Computed values

| formula | space group | method | remark | bulk over shear modulus | longitudinal sound speed [km/s] | transverse sound speed [km/s] | mean sound speed [km/s] | Debye temperature [K] | minimum lattice thermal conductivity [W/(m K)] |
|---|---|---|---|---|---|---|---|---|---|
| CsNaTiO₃ | No. 63 | r2SCAN | - | 2.20 | 4.73 | 2.51 | 2.81 | 333 | 0.86 |
| V6InAl | Pm-3 | r2SCAN | metallic, and in good metals electrons carry most of the heat | 2.26 | 5.50 | 2.90 | 3.25 | 391 | 1.0 |
| C₁₆H₁₄N₂OS | No. 4 | r²SCAN+rVV10 | - | 2.22 | 3.65 | 1.94 | 2.16 | 301 | 0.91 |
| C₄H₁₄F₆N₂O₆P₂U₂ | No. 14 | r²SCAN+rVV10 | - | 2.29 | 4.19 | 2.20 | 2.46 | 345 | 1.1 |
| NiCu₅Zn₂ | No. 123 | r2SCAN | metallic, and in good metals electrons carry most of the heat | 2.96 | 5.03 | 2.43 | 2.73 | 358 | 1.1 |
| Ti₂WSn | No. 123 | r2SCAN | metallic, and in good metals electrons carry most of the heat | 1.89 | 5.39 | 3.00 | 3.35 | 387 | 0.96 |
| Ba₂AsF₇ | No. 15 | r2SCAN | - | 1.20 | 2.92 | 1.84 | 2.02 | 235 | 0.56 |
| Hf₃Rh₂Zn₃ | No. 189 | r2SCAN | metallic, and in good metals electrons carry most of the heat | 3.08 | 4.15 | 1.97 | 2.22 | 255 | 0.67 |